First-principles data

Compound & Symmetry & System & Theory & Remark & net magnetization [μ_B/atom] \\
\hline
Li4MoO4 & I4/m, no. 87 & - & PBE & doubtful: the k-mesh, or the interpolation on it, may be too coarse & 0.07 \\
Ca2FePd2Sb4 & I4/mmm, no. 139 & - & PBE & - & 0.00 \\
ThFe4Al8 & I4/mmm & - & r2SCAN & - & 0.53 \\
ZrRu2N3 & I4/mmm, no. 139 & lattice fixed to that of ZrNb2N3 & PBE & - & 0.23 \\